DFT results

When HfCl4 on the hydroxylated (-111) facet of monoclinic-phase ZrO2 bearing 4.5 bridging OH nm⁻² (coverage 0.75 per nm², intact) is calculated with r2SCAN+rVV10 (remark: a bond of the surface opens), the shortest bond from adsorbate Cl to surface Zr is 2.79 Å, the shortest bond from adsorbate Hf to surface O is 2.10 Å, the length of the shortest O-H···Cl H-bond, measured from the surface H atom to the acceptor is 2.09 Å and the maximum adsorption-induced Hf–Cl bond length change is 0.249 Å.